gas-phase addition reaction of MoOCl4 with BH3 giving MoH(BH2O)Cl4
functional: ωB97M-V//ωB97X-D3(BJ)
remark: not checked against measurements; one step's saddle wasn't found in DFT
transition-state enthalpy at 298 K (relative to the separated reactants, singlet path, step 1 of 2): 11.7 kJ/mol

an extra Sb atom in organosilicate glass (SiCOH) with one methyl group to each Si, charge 0, mean over cells
functional: r2SCAN
remark: the glass is a bond-switching model
Bader charge of Sb (at the start of migration): 0.58 e
net spin moment (at the start of migration): 1 μB
distance from Sb to its nearest atom (at the start of migration): 1.87 Å
strain energy of the glass (at the start of migration): 4.55 eV

amorphous In-Zn oxide (In:Zn = 1:1), O atom (bonded to 1 In and 3 Zn at 1.90 to 2.27 Å), defect-free, quenched sample 1
functional: HSE06 on r²SCAN geometries
remark: such values missed their lab check; a learned potential made the glass
quadrupole coupling C_Q of ¹⁷O: 3.76 MHz

M-phase (P21/c) HfO2 (001) film with 6 layers of metal ions and vacuum on both sides, surface loading of 3 H2O for every 26 Å² of each face
functional: r²SCAN+rVV10
remark: not checked against measurements
change from the bulk in the spacing between cation layers 1 and 2 (counted from the surface, mean of both faces): 0.8 %
change from the bulk in the spacing between cation layers 2 and 3 (counted from the surface, mean of both faces): 0.1 %
change from the bulk in the spacing between cation layers 3 and 4 (counted from the surface, mean of both faces): 0.2 %

CH2C(CH)CH2 on the (10-15) surface of ruthenium
functional: rev-vdW-DF2
remark: this method missed its lab check
formation energy (against CH4(g) and H2(g)): 2.22 eV

wurtzite Al0.75Sc0.25N with 12.5% In on the cation sublattice, zero pressure, one Al30Sc12In6N48 SQS
functional: r²SCAN+rVV10
effective coordination number of N: 3.7
mean bond length of N: 1.954 Å

free-standing α-Al2O3(11-20) thin film (corundum, R-3c, 6 cation layers), indexed in a 4.8 × 4.8 × 13.0 Å basis, double-sided replacement of oxygen with NH, 2 per side per 36 Å² cell
functional: one-shot HSE06 on r²SCAN+rVV10 orbitals and geometries
remark: this method missed its lab check; sensitive to the arrangement of H; the k-mesh can miss a band edge
ionisation energy (from the bulk band edge, mean of both faces): 7.45 eV

single gas-phase pair of neutral Ag and Bi atoms, lowest-energy electronic solution found, vs. two non-interacting atoms
functional: scalar-relativistic ωB97M-V
remark: not checked against measurements
interaction energy (0.4 Å apart): 8583.6 eV
interaction energy (0.45 Å apart): 6010.6 eV
interaction energy (0.5 Å apart): 4356.0 eV
interaction energy (0.6 Å apart): 2456.0 eV
interaction energy (0.7 Å apart): 1427.0 eV
interaction energy (0.8 Å apart): 850.3 eV

Mo atom dissolved interstitially in amorphous TaN, optimized from starting points in the largest free-volume pockets, avg. over sites
functional: r2SCAN
remark: a learned potential made the glass
Bader charge of Mo (at rest): 0.60 e
Bader volume of Mo (at rest): 15.0 Å³
magnetic moment of Mo (at rest): 0.0 μB
distance from Mo to its nearest atom (at rest): 2.05 Å

loss of one H atom from adsorbed HCN to the Rh(211) surface, leaving CN* and H*
functional: r²SCAN+rVV10//rev-vdW-DF2
remark: not checked against measurements; the slab's lower magnetic state isn't used
reaction energy (each species adsorbed separately): -0.43 eV

gaseous Ti(C5Me5)(OMe), name: methoxo(pentamethylcyclopentadienyl)titanium
functional: binary-encounter-Bethe (BEB) theory on Hartree-Fock orbitals with an ωB97M-V threshold
remark: not checked against measurements; Hartree-Fock's electronic state may differ from DFT's
electron-impact ionization rate coefficient (Maxwellian electrons, kT = 2 eV): 1.8e-15 m³/s
electron-impact ionization rate coefficient (Maxwellian electrons, kT = 3 eV): 9.3e-15 m³/s
electron-impact ionization rate coefficient (Maxwellian electrons, kT = 5 eV): 4.8e-14 m³/s
electron-impact ionization rate coefficient (Maxwellian electrons, kT = 10 eV): 2.2e-13 m³/s

amorphous indium gallium zinc oxide with an atomic ratio of In:Ga:Zn = 2:3:1, Zn atom (bonded to 6 O; 3.32 Å from the defect) at interstitial H (charge -1; as H on metal; nearest metals Zn at 1.6 Å, Ga at 2.6 Å, Ga at 2.7 Å, Ga at 3.1 Å and Ga at 3.1 Å)
functional: HSE06 on r²SCAN geometries
remark: such values missed their lab check; a learned potential made the glass; usually not the lowest form at this charge
quadrupole coupling C_Q of ⁶⁷Zn: 23.1 MHz

a-ZrO2-coated a-Al2O3, O atom (bonded to 3 Al at 1.75 to 1.93 Å; 1.2 Å from the defect's centre; 3.2 Å into the amorphous Al2O3 from the interface) at an O vacancy (charge +2; 3.1 Å into the amorphous Al2O3 from the interface) in a stack
functional: HSE06 ΔSCF
remark: atoms' shifts narrowly missed their lab check; one small model of the interface; includes a wider rearrangement of the stack; atoms move off their sites; the defect has rebonded away from its first site; includes this model's interface dipole
core-level O 1s binding-energy shift (relative to the mean line inside the amorphous ZrO2 without the defect): 1.82 eV

tetragonal GeO2, N replacing O, charge 0, spin 1/2, about C2v symmetry, nucleus: Ge with 5 O at 1.88 to 1.89 Å and 1 N at 1.93 Å, 1.93 Å from the atom with the most spin
functional: HSE06
remark: the isotropic part lacks core polarization
principal ⁷³Ge hyperfine value (smallest in size): 14.6 MHz
principal ⁷³Ge hyperfine value (middle in size): 14.7 MHz
principal ⁷³Ge hyperfine value (largest in size): 16.0 MHz

surface decomposition of CHNH* to HCN* + H* on the Si termination of Mo5Si3(110)
functional: r²SCAN+rVV10//rev-vdW-DF2
remark: the same calculation in rev-vdW-DF2 missed its lab check
activation barrier from the adsorbed reactant: 1.43 eV

hydroxylated low-cristobalite SiO2(101) with 4.9 non-geminal silanols per nm², etch step (*O)3SiF + HF(g) + H2O(g) → (*O)2SiF2 + *OH + H2O(g) (HF breaking the Si-O back bond, with H2O as the proton's relay), periodic surface cell, 1.63 nm² in area
functional: RPBE//r²SCAN+rVV10
remark: not checked against measurements; a better way to the gas may need less
desorption energy of the gaseous product: 0.15 eV